L21 Fe2HfSi
functional: r2SCAN meta-GGA
total magnetic moment per atom: 0.0 μB/atom

AlWO5 in P4/nmm
functional: r2SCAN+rVV10
remark: the magnetic order is undecided
total magnetic moment per atom: 0.1 μB/atom

BiCu4O3 in P-1
functional: r2SCAN+rVV10
remark: the magnetic order is undecided
total magnetic moment per atom: 0.1 μB/atom

double perovskite Ca2ScNbO6
functional: r2SCAN meta-GGA
total magnetic moment per atom: 0.0 μB/atom

Sn3Si3Bi in P1
functional: r2SCAN meta-GGA
total magnetic moment per atom: 0.0 μB/atom

C42H22O2N6S8 in P-1
functional: HSE06+D3
total magnetic moment per atom: 0.0 μB/atom

Hf4PtSi5 in Pmmn
functional: r2SCAN meta-GGA
total magnetic moment per atom: 0.0 μB/atom

BiSbCl8 in Pnma
functional: rev-vdW-DF2
total magnetic moment per atom: 0.0 μB/atom

Cs2CuGaI6 in Pm
functional: r2SCAN+rVV10
total magnetic moment per atom: 0.0 μB/atom

CaAuGaO4 in P21/c
functional: r2SCAN meta-GGA
total magnetic moment per atom: 0.0 μB/atom

CsAu (cesium auride) in Fm-3m
functional: r2SCAN meta-GGA
total magnetic moment per atom: 0.0 μB/atom

YNi2C2 in Pm
functional: r2SCAN meta-GGA
remark: the magnetic order is undecided
total magnetic moment per atom: 0.1 μB/atom

CaPd5C3 in P-3
functional: r2SCAN meta-GGA
total magnetic moment per atom: 0.0 μB/atom

In2B3 in P2_1/c
functional: r2SCAN meta-GGA
total magnetic moment per atom: 0.0 μB/atom

Er(OH)Se in C2/m
functional: r2SCAN+rVV10
remark: 4f moments left out
total magnetic moment per atom: 0.0 μB/atom

Mn2FeCo in P4mm
functional: r2SCAN meta-GGA
total magnetic moment per atom: 0.7 μB/atom